* CdZn4S4Te (C2): HSE06 theoretical energy band gap 1.4 eV
* BaTiV2O8 (C2/m): MACE-MPA-0 (machine-learned potential) volume per atom 16 Å³ per atom
* Zn7S6Se (R3m, No. 160), neutral vacant S site (site 2 of 6), vs. pure elements, 42 atoms/cell: r2SCAN E_form 4.1 eV
* Hf3GeO8 (P2/m, No. 10), neutral O self-interstitial, 24-atom simulation cell: HSE06 theoretical widest band gap in the vicinity of the Fermi level 4.911 eV, theoretical HOMO-LUMO energy gap ΔE_HL 4.911 eV
* Ba4SeTe3 (Pmmm, No. 47), S dopant on a Te site (site 2 of 2), 1 in every 12 substituted: HSE06 lattice constant a 4.873 Å, length of lattice vector b 6.920 Å, lattice constant c 9.779 Å, ⟨d⟩ from the doped site to its 6 NNs 3.318 Å, atomic volume change ΔΩ/Ω_0 -1.686 %
* Fe (P6/mmm, No. 191): r2SCAN (remark: doubtful: it relaxed to a cell whose proportions differ from the given one's by over 8%) average DOS within approximately ±0.2 eV of the Fermi level 0.666 states/eV per atom, average Fermi velocity 4.471 10⁵ m/s, spin polarization around the Fermi energy -60.96 %, maximum local spin moment 2.896 μ_B; vs experiment: Fe (fcc, Fm-3m): ordered moment = 0.7 μB (for Fe, metastable fcc phase)
* BeCu2I4 (I-42m, No. 121): WC electron effective mass m* 0.23 m₀
* TaMo2 (Fd-3m, No. 227): HSE06 average DOS within approximately ±0.4 eV of the Fermi level 0.702 states/eV per atom
* MoFe3Co (P1, No. 1): PBEsol longitudinal acoustic velocity (polycrystalline average) 6.225 km/s, isotropic aggregate V_S 3.201 km/s, θ_D from elastic constants 469.4 K
* K4Li2AsSb (Amm2): PBEsol theoretical energy band gap 0.8 eV
* BaO6Cl2 (Fdd2, No. 43), N dopant on an O site (site 2 of 3), 1 in every 24 substituted: HSE06 lattice constant a 11.97 Å, length of lattice vector b 13.44 Å, lattice constant c 7.811 Å, average nearest-neighbor distance at the doped site 1.487 Å, atomic volume change ΔΩ/Ω_0 0.671 %
* Cd2SeTe (P3m1), Mg substituting for Cd (next to 1 Se and 3 Te), 1 in 16: MACE-MPA-0+D3(BJ) (machine-learned potential) ΔE_sub -1.0 eV
* Sr2Ta2O7 (C2/m), (110) surface, 11.2 Å film: r2SCAN surface energy γ 0.6 J/m2
* CsCl-type YAl, (110) surface, d_slab = 12.6 Å: r2SCAN mean NN distance 3.107 Å, slab thickness between the outermost nuclei 10.43 Å, shortest interatomic distance d_min 3.068 Å
* VMoTaO6 (P-42_1m, No. 113), (001) surface, d_slab = 17.1 Å: WC theoretical energy band gap 0.0 eV
* SrLa4Se5 (I4/mmm, No. 139), (110) surface, d_slab = 6.0 Å: HSEsol theoretical energy band gap 0.0 eV